Computed values

DD-PBE0 on HSE06 geometries predicts that W on Si's site in 3C-SiC (F-43m) (3C polytype, charge 0, spin 1, about Td symmetry, nucleus: C with 4 Si at 1.89 Å, 3.61 Å from the atom with the most spin, mean of 12 alike) has an isotropic ¹³C hyperfine coupling a of -0.23 MHz, an axial ¹³C hyperfine coupling b (A∥ = a + 2b) of 0.36 MHz and a net spin on the atom (in its Voronoi cell) of 0.002 electrons.